Computed values

r2SCAN meta-GGA run on Ni2AuCu [I-4m2, tetragonal], (100) facet, film thickness 5.5 Å (remark: doubtful) finished: spin polarisation near the Fermi level = -64.72 %
r²SCAN+rVV10 run on ZnIrF6 [R-3, rhombohedral] finished: largest spin moment on one atom = 0.602 μB
r2SCAN meta-GGA run on Au8Sn [I4/mmm], (100) surface, 8.8 Å film finished: density of states within about 0.2 eV of the Fermi level = 0.298 states/eV per atom
DFT-LDA run on Ba2Mg6Ga3 [P31m, trigonal], neutral vacancy on the gallium sublattice, 33-atom supercell, referenced to the pure elements (remark: doubtful: it includes the strain energy of another functional's geometry) finished: formation energy = 1.12 eV
GGA-PBEsol run on YGaSe2 [R-3m, rhombohedral], (11-20) facet, film thickness 6.0 Å finished: surface energy = 0.81 J/m2
HSE06 hybrid DFT run on CaYPt2, (110)-oriented film, ≈10-Å-thick layer with the outermost Ca substituted by Sc, indices in the ordered crystal's lattice basis finished: density of states within about 0.2 eV of the Fermi level = 0.454 states/eV per atom
r2SCAN meta-GGA run on boron carbide (B13C2), substitutional nitrogen impurity at the boron site (next to 6 B), doped with 7.69% nitrogen finished: lattice constant a = 5.572 Å, mean distance from the doped site to its 6 nearest neighbours = 1.807 Å
r2SCAN meta-GGA run on NbO-type molybdenum mononitride, substitutional oxygen impurity at the nitrogen site, 1 of 12 replaced finished: substitution energy = -2.64 eV
vdW-DF2 run on NiCdF6 [R-3, rhombohedral] finished: median energy of the optical transitions = 3.256 eV
BEEF-vdW run on Hf2TiSe4Te2 [C2/m, monoclinic], substitutional antimony impurity at the hafnium site, 1 of 6 replaced finished: density of states within about 0.4 eV of the Fermi level = 0.316 states/eV per atom
r2SCAN meta-GGA run on RbK3Na2As2 [P3m1, trigonal], (11-20) facet, film thickness 13.3 Å finished: surface energy = 0.35 J/m2
r²SCAN+SOC run on HfNb5Pd4Al6 [Amm2, orthorhombic] (remark: doubtful: it includes the strain energy of another functional's geometry) finished: energy of mixing from Hf3Pd2Al3 and Nb3Pd2Al3 in the P-62m structure = 5.237 meV/atom
r²SCAN+D3(BJ) run on ZrCl2I2 [P2/c, monoclinic], substitutional selenium impurity at the chlorine site, 1 of 12 replaced finished: net spin moment of the cell = 1 μB, largest spin moment on one atom = 0.432 μB
DFT-LDA run on Cs3PdH5 [P4/mbm, tetragonal], neutral vacancy on the cesium sublattice (10-fold site), 36-atom supercell, referenced to the pure elements (remark: doubtful: it includes the strain energy of another functional's geometry) finished: formation energy = 3.07 eV
PET-MAD-S 1.6 (machine-learned potential) run on Ga2Al2PSb3 [Cm, monoclinic] finished: lowest optical phonon at the zone centre (negative if imaginary) = 51.93 cm⁻¹
GGA-PBEsol run on Pt13Ag3 [P-6m2], Ni substituting for Pt (next to 2 Ag and 10 Pt), 1 in 26 finished: lattice constant a = 5.528 Å, lattice constant c = 9.173 Å, mean distance from the doped site to its 12 nearest neighbours = 2.754 Å, change in volume per atom = -0.744 %
GGA-PBEsol run on In5P2As3 [C2, monoclinic], (100) facet, film thickness 19.0 Å finished: electron affinity = 4.10 eV
r2SCAN meta-GGA run on Ni2Fe2CoPd2 [Pm, monoclinic] finished: density of states within about 0.4 eV of the Fermi level = 0.880 states/eV per atom, spin polarisation near the Fermi level = -69.46 %, largest spin moment on one atom = 2.996 μB
DD-r²SCANH run on Rb4In2S5 [P-1, triclinic] finished: computed widest gap near the Fermi level = 4.350 eV, computed gap between filled and empty levels = 4.350 eV
TM run on RuCuAl [F-43m, cubic], substitutional molybdenum impurity at the ruthenium site, doped with 25% molybdenum (remark: doubtful: the moment doesn't fit the electron count, so bands are partly filled on this k-mesh) finished: net spin moment of the cell = 1.851 μB, largest spin moment on one atom = 0.614 μB
r2SCAN meta-GGA run on ScRh2PtB [P2/m, monoclinic] finished: lattice constant a = 4.123 Å, lattice constant b = 4.127 Å, lattice constant c = 4.127 Å
GGA-PBEsol run on HfO2 [P42/nmc], Rh substituting for Hf, 1 in 8 finished: substitution energy = 9.90 eV
HSE06 hybrid DFT run on Rb2LiCrBr6 [P-3m1, trigonal], (10-10) facet, film thickness 12.6 Å finished: mean distance to the nearest neighbour = 2.730 Å, distance between the film's outermost nuclei = 10.57 Å, shortest distance between two atoms = 2.511 Å
r2SCAN meta-GGA run on Ta2Mo3CrC6 [P3m1, trigonal], neutral vacancy on the tantalum sublattice (site 1 of 2), simulation box of 48 atoms finished: mean outward shift of the defect site's first shell of neighbours = 0.086 Å, largest shift of a host atom = 0.183 Å
r2SCAN meta-GGA run on Ge9Si5 [Cm, monoclinic] finished: lattice constant a = 17.20 Å, lattice constant b = 3.947 Å, lattice constant c = 9.668 Å
r²SCAN+rVV10 run on Cs2RbMnO4 [Imm2, orthorhombic], (100) facet, film thickness 6.3 Å (remark: doubtful: it includes the strain energy of another functional's geometry) finished: surface energy = 0.40 J/m2
rVV10 run on orthorhombic germanium monosulfide, substitutional silicon impurity at the sulfur site, doped with 12.5% silicon finished: computed gap between filled and empty levels = 0.000 eV
GGA-PBEsol run on UNi2As2 [P4/nmm, tetragonal], (100) facet, film thickness 4.1 Å finished: net magnetic moment = 0.30 μB/atom
PET-MAD-S 1.6 (machine-learned potential) run on Cd3Zn2TeSe4 [Cm] finished: shear modulus (Hill average) = 19.26 GPa, Young's modulus (Hill average) = 51.07 GPa, highest zone-centre vibration of the computed cell = 208.4 cm⁻¹, energy of mixing from Cd3Zn2Se5 and Cd3Zn2Te5 in the Cm structure = 12.30 meV/atom, Poisson's ratio (Hill average) = 0.326, longitudinal speed of sound in a polycrystal = 3.669 km/s
r2SCAN meta-GGA run on Ti3TaPt2Al6 [Imm2, orthorhombic], neutral titanium-on-aluminum antisite defect (site 4 of 6), 24-atom supercell, referenced to the pure elements finished: formation energy = 0.93 eV
OFR2 run on Rh5Si3 [Pbam, orthorhombic], (010) facet, film thickness 10.1 Å finished: density of states within about 0.2 eV of the Fermi level = 0.591 states/eV per atom
vdW-DF2 run on ScIn3GaN5 [Imm2, orthorhombic], (100) facet, film thickness 6.9 Å (remark: doubtful: the cells may differ in a second way, such as a distortion that only some of them made, so their differences needn't come from the stated change) finished: electron affinity = 4.92 eV